Calculated properties

| compound | space group | system | theory | remark | result |
|---|---|---|---|---|---|
| HfZrO4 | Pc | Ga on Hf's site, polar orthorhombic phase, Hf and Zr in alternate (001) planes, charge +1, spin 1, about C1 symmetry, nucleus: O with 1 Hf at 2.02 Å, 1 Zr at 2.12 Å and 1 O at 2.26 Å, 2.86 Å from the atom with the most spin | DD-PBE0 on HSE06 geometries | a lower, rearranged state exists | isotropic ¹⁷O hyperfine coupling a -19.6 MHz; axial ¹⁷O hyperfine coupling b (A∥ = a + 2b) -45.9 MHz; quadrupole coupling eQVzz/h of ¹⁷O -9.87 MHz; net spin on the atom (in its Voronoi cell) 0.578 electrons |
| β-Ga₂O₃ | C2/m | N interstitial defect, charge 0, spin 1/2, about C1 symmetry, nucleus: O with 1 N at 1.32 Å and 1 Ga at 1.90 Å, 1.32 Å from the atom with the most spin | PBEsol on HSE06 geometries | - | isotropic ¹⁷O hyperfine coupling a -16.1 MHz; axial ¹⁷O hyperfine coupling b (A∥ = a + 2b) -45.0 MHz; net spin on the atom (in its Voronoi cell) 0.258 electrons |
| monoclinic HfO2 | P21/c | Si on Hf's site next to interstitial H, charge 0, spin 1/2, about C1 symmetry, nucleus: O with 1 H at 1.00 Å and 3 Hf at 2.16 to 2.23 Å, 2.89 Å from the atom with the most spin | DD-PBE0 on HSE06 geometries | this charge is never the stable one | isotropic ¹⁷O hyperfine coupling a -69.5 MHz; axial ¹⁷O hyperfine coupling b (A∥ = a + 2b) -15.4 MHz; quadrupole coupling eQVzz/h of ¹⁷O -5.49 MHz; net spin on the atom (in its Voronoi cell) 0.086 electrons |
| rutile SnO₂ | P4₂/mnm | Sn vacancy defect, charge -3, spin 1/2, about C1 symmetry, nucleus: O with 2 Sn at 2.06 to 2.10 Å, with the most spin | r2SCAN on HSE06 geometries | in a test radical the isotropic part was over 25% off the all-electron value | isotropic ¹⁷O hyperfine coupling a -99.9 MHz; axial ¹⁷O hyperfine coupling b (A∥ = a + 2b) -124 MHz |
| alpha-Al₂O₃ | R-3c | O interstitial complexed with an O interstitial, charge -1, spin 1/2, about C1 symmetry, nucleus: O with 4 Al at 1.81 to 2.03 Å, 4.05 Å from the atom with the most spin | PBEsol on HSE06 geometries | this charge is never the stable one | isotropic ¹⁷O hyperfine coupling a -24.2 MHz; axial ¹⁷O hyperfine coupling b (A∥ = a + 2b) -7.68 MHz; quadrupole coupling eQVzz/h of ¹⁷O 1.70 MHz; net spin on the atom (in its Voronoi cell) 0.044 electrons |
| InGaZnO₄ | P2/m | Zn on the Ga site complexed with substitutional Si on the Ga site, Ga and Zn ordered in rows, charge +1, spin 1/2, about C1 symmetry, nucleus: O with 2 Ga at 1.91 to 2.14 Å and 2 Zn at 1.98 to 2.01 Å, 2.64 Å from the atom with the most spin | HSE | - | isotropic ¹⁷O hyperfine coupling a -11.5 MHz; axial ¹⁷O hyperfine coupling b (A∥ = a + 2b) -11.2 MHz; quadrupole coupling eQVzz/h of ¹⁷O -2.47 MHz; field-gradient asymmetry η 0.84; net spin on the atom (in its Voronoi cell) 0.062 electrons; net s spin on the atom (in its PAW sphere) 0.002 electrons |
| zircon-type HfSiO₄ | - | Si vacancy defect complexed with an O vacancy defect, charge -1, spin 1/2, about C1 symmetry, nucleus: O with 2 Hf at 1.92 to 1.99 Å, 2.58 Å from the atom with the most spin | DD-PBE0 on HSE06 geometries | this charge is never the stable one | isotropic ¹⁷O hyperfine coupling a -10.2 MHz; axial ¹⁷O hyperfine coupling b (A∥ = a + 2b) -3.76 MHz; quadrupole coupling eQVzz/h of ¹⁷O 1.86 MHz; net spin on the atom (in its Voronoi cell) 0.019 electrons |
| alpha-quartz SiO2 | P3221 | Sb on Si's site, charge 0, spin 1/2, about C1 symmetry, nucleus: O with 1 Si at 1.62 Å and 1 Sb at 1.90 Å, 1.9 Å from the atom with the most spin | PBEsol on HSE06 geometries | - | isotropic ¹⁷O hyperfine coupling a -39.5 MHz; axial ¹⁷O hyperfine coupling b (A∥ = a + 2b) -8.00 MHz; quadrupole coupling eQVzz/h of ¹⁷O -6.11 MHz; net spin on the atom (in its Voronoi cell) 0.048 electrons |
| rutile GeO₂ | - | Ge vacancy defect, charge 0, spin 1, about Cs symmetry, nucleus: O with 2 Ge at 1.73 to 1.77 Å, 2.49 Å from the atom with the most spin | PBEsol on HSE06 geometries | a lower, rearranged state exists; the state is in doubt; the ground state is unsure | isotropic ¹⁷O hyperfine coupling a 0.81 MHz; axial ¹⁷O hyperfine coupling b (A∥ = a + 2b) -2.59 MHz; quadrupole coupling eQVzz/h of ¹⁷O -8.12 MHz; net spin on the atom (in its Voronoi cell) 0.034 electrons |
| cubic In₂O₃ | - | substitutional Cr on the In site, charge +1, spin 1, on the In site with 6 O at a mean 2.19 Å, about C2 symmetry, nucleus: O with 1 Cr at 1.91 Å and 3 In at 2.26 to 2.32 Å, 1.91 Å from the atom with the most spin, mean of 2 alike | HSE | - | isotropic ¹⁷O hyperfine coupling a 3.17 MHz; axial ¹⁷O hyperfine coupling b (A∥ = a + 2b) 4.90 MHz; quadrupole coupling eQVzz/h of ¹⁷O -4.26 MHz; field-gradient asymmetry η 0.77; net spin on the atom (in its Voronoi cell) -0.030 electrons; net s spin on the atom (in its PAW sphere) -0.001 electrons |
| rutile (TiO₂) | - | O vacancy defect, charge 0, spin 1, about C1 symmetry, nucleus: O with 3 Ti at 1.87 to 2.03 Å, 2.03 Å from the atom with the most spin, the higher in isotropic coupling's size of 2 such | DD-PBE0 on HSE06 geometries | - | isotropic ¹⁷O hyperfine coupling a 2.65 MHz; axial ¹⁷O hyperfine coupling b (A∥ = a + 2b) -1.20 MHz; quadrupole coupling eQVzz/h of ¹⁷O 1.25 MHz; net spin on the atom (in its Voronoi cell) 0.012 electrons |
| ZnO | - | substitutional As on the Zn site, charge +2, spin 1/2, about C3v symmetry, nucleus: O with 4 Zn at 1.96 to 2.03 Å, 3.1 Å from the atom with the most spin | DD-PBE0 on HSE06 geometries | this charge is never the stable one | isotropic ¹⁷O hyperfine coupling a -12.1 MHz; axial ¹⁷O hyperfine coupling b (A∥ = a + 2b) -2.21 MHz; quadrupole coupling eQVzz/h of ¹⁷O 0.42 MHz; net spin on the atom (in its Voronoi cell) 0.016 electrons |